We ran hybrid DFT (HSE06) on the (152) surface of Zn5Te4S (space group Imm2) (ending in Zn over Zn3Te4S, from the bulk band edges) and found that its ionization potential (IP) is 5.52 eV. We ran hybrid DFT (HSE06) on CuAlTeS (11-1) (space group Cc) (outermost layer Cu, subsurface S and Cu, from the bulk band edges) and found that its ionization potential (IP) is 5.66 eV. We ran DFT (r2SCAN) on Ga7AlP8 (110) (space group F-43m) (outermost layer Ga3AlP4, subsurface Ga4P4, from the bulk band edges) and found that its ionization potential (IP) is 5.56 eV. When Rb2NaCoF6 (001) (space group Immm) (outermost layer F, subsurface 2 Rb, from the bulk band edges) is calculated with r2SCAN+U, the ionization potential (IP) is 6.50 eV. When SmMg2H7 (101) (space group P41212) (outermost layer H, subsurface 2 H, from the bulk band edges) is calculated with DFT (r2SCAN) (remark: 4f levels left out), the ionization potential (IP) is 5.75 eV. We ran hybrid DFT (HSE06) on the (011) surface of Sc2TeSe2 (space group Immm) (ending in Se over Sc, from the bulk band edges) and found that its ionization potential (IP) is 5.72 eV. When InGaN2 (010) (space group Pmc21) (outermost layer N, subsurface Ga, from the bulk band edges) is calculated with hybrid DFT (HSE06), the ionization potential (IP) is 6.48 eV. When BiMgVO5 (010) (space group P21/c) (outermost layer O, subsurface O, from the bulk band edges) is calculated with hybrid DFT (HSE06), the ionization potential (IP) is 8.68 eV. We ran DFT (r2SCAN) on the (10-10) surface of La3CuSiS7 (space group P63) (ending in S over S and La, from the bulk band edges) and found that its ionization potential (IP) is 5.59 eV. When Hg2Cd2ZnSe5 (100) (space group I-4m2) (outermost layer Hg2Cd2ZnSe5, subsurface Hg2Cd2ZnSe5, from the bulk band edges) is calculated with hybrid DFT (HSE06), the ionization potential (IP) is 5.94 eV. We ran DFT (r2SCAN) on NdSeF (101) (space group P4/nmm) (outermost layer Nd, subsurface F, from the bulk band edges) (remark: 4f levels left out) and found that its ionization potential (IP) is 4.91 eV. When MgCdZn2S4 (110) (space group I-42m) (outermost layer Zn2S2, subsurface MgCdS2, from the bulk band edges) is calculated with hybrid DFT (HSE06), the ionization potential (IP) is 7.09 eV. When CaGa2As2 (10-14) (space group R-3m) (outermost layer Ga, subsurface CaAs2, from the bulk band edges) is calculated with DFT (r2SCAN), the ionization potential (IP) is 3.14 eV. When AgCuIn2Te2Se2 (20-1) (space group C2) (outermost layer Se, subsurface AgIn, from the bulk band edges) is calculated with hybrid DFT (HSE06), the ionization potential (IP) is 5.49 eV. We ran DFT (r2SCAN) on cubic perovskite RbCdF3 (210) (outermost layer a half layer of RbF, subsurface CdF2, from the bulk band edges) and found that its ionization potential (IP) is 6.32 eV. We ran hybrid DFT (HSE06) on CaCd2P2 (0001) (space group P-3m1) (outermost layer Cd, subsurface P, from the bulk band edges) and found that its ionization potential (IP) is 4.23 eV. When NiSi3P4 (001) (space group I-42m) (outermost layer a half layer of NiSi, subsurface 2 P, from the bulk band edges) is calculated with DFT (r2SCAN), the ionization potential (IP) is 4.62 eV. When AgCuAl2Te4 (101) (space group I-4) (outermost layer Te, subsurface Al, from the bulk band edges) is calculated with hybrid DFT (HSE06), the ionization potential (IP) is 5.60 eV. When AgGaTeSe (11-1) (space group Cc) (outermost layer Se, subsurface Ga, from the bulk band edges) is calculated with hybrid DFT (HSE06), the ionization potential (IP) is 5.75 eV. When monoclinic Sr2CoWO6 (001) (outermost layer 2 O, subsurface CoW, from the bulk band edges) is calculated with r2SCAN+U, the ionization potential (IP) is 5.87 eV. When the (001) surface of ZnAs2O4 (space group P21/c) (ending in O over As2O, from the bulk band edges) is calculated with hybrid DFT (HSE06), the ionization potential (IP) is 6.65 eV. We ran hybrid DFT (HSE06) on Bi2AlSe2BrCl4 (010) (space group P-1) (outermost layer Cl, subsurface a half layer of Br and Bi, from the bulk band edges) and found that its ionization potential (IP) is 6.90 eV. We ran hybrid DFT (HSE06) on Ca2Fe3O8 (010) (space group P-1) (outermost layer O, subsurface O and Fe, from the bulk band edges) and found that its ionization potential (IP) is 6.53 eV. When the (100) surface of TiMnIrGe (space group F-43m) (ending in half a plane of MnIr over TiGe, from the bulk band edges) is calculated with DFT (r2SCAN), the ionization potential (IP) is 3.64 eV. When the (110) surface of MgV3O7 (space group Pnma) (ending in O over V and 2 O, from the bulk band edges) is calculated with hybrid DFT (HSE06), the ionization potential (IP) is 7.22 eV. We ran r2SCAN+U on the (2-1-14) surface of InAlVF6 (space group P312) (ending in F over InAlVF4, from the bulk band edges) and found that its ionization potential (IP) is 4.77 eV. We ran r2SCAN+rVV10 on the (02-21) surface of Te (space group R-3) (ending in Te over Te and Te, from the bulk band edges) and found that its ionization potential (IP) is 4.72 eV. As measured, Te (P3121) has an ionisation energy of 4.9 eV (photoemission threshold). When Ag2CuAsS4 (101) (space group I-4) (outermost layer a half layer of Ag, subsurface S and Cu, from the bulk band edges) is calculated with DFT (r2SCAN), the ionization potential (IP) is 5.33 eV. We ran DFT (r2SCAN) on RbNdTa2O7 (100) (space group P4/mmm) (outermost layer Ta2O5, subsurface RbNdO2, from the bulk band edges) (remark: 4f levels left out) and found that its ionization potential (IP) is 6.06 eV. We ran DFT (r2SCAN) on the (103) surface of La3Ta2N5Se2 (space group I4/mmm) (ending in half a plane of La over Se, from the bulk band edges) and found that its ionization potential (IP) is 4.74 eV. When Mg2OS (001) (space group Pmmn) (outermost layer MgS, subsurface O, from the bulk band edges) is calculated with hybrid DFT (HSE06), the ionization potential (IP) is 5.87 eV. When MgCdO2 (10-14) (space group R-3m) (outermost layer O, subsurface MgCd, from the bulk band edges) is calculated with hybrid DFT (HSE06), the ionization potential (IP) is 5.73 eV.